Simulation summary

PBEsol predicts that Be3MgSe4 (P6_3mc) has a static dielectric constant of 8.1.

r2SCAN gives LuLa3O6 (P3m1) (+3.6% axial strain along [0001] at fixed cross-section) a static dielectric constant of 28.8.

PBEsol predicts that ordered TlHf0.5Zr0.5S2Cl (Pm) (remark: doubtful) has a static dielectric constant of 25.5.

r2SCAN predicts that Al2CaSe4 (I-4) has a static dielectric constant of 9.9.